Simulation summary

DFT-r2SCAN gives cadmium substituting for zirconium (CdZr) in CrB-type zirconium monosilicide (25% Cd) a lattice constant a of 3.952 Å, a lattice constant b of 9.936 Å, a lattice constant c of 3.682 Å and a change in volume per atom of 2.483 %.
rVV10 gives TiPdTe4 (P-3m1) a density of states within about 0.4 eV of the Fermi level of 0.702 states/eV per atom.
HISS gives a sheet of Sc2O2ClBr (Pmm2) (2 layers) a computed smallest direct gap of 5.629 eV and a hole mass (harmonic mean over directions) of 1.013 m_e.
BEEF-vdW predicts that molybdenum substituting for silicon (MoSi) in Ta₂Si (ditantalum silicide) (I4/mcm) (1 in 8) has a density of states within about 0.4 eV of the Fermi level of 0.709 states/eV per atom.